Hf diffusion along the coincidence interface of Ir(111) with Ti-terminated TiN(111), matched at 16:13 surface cells, rotated by 13.9°, TiN strained by 0.8% and 0.8% by PBEsol (remark: the same calculation in r2SCAN missed its lab check; an idealized interface) -> energy of the substitutional Hf above the most stable state of Hf there 0.00 eV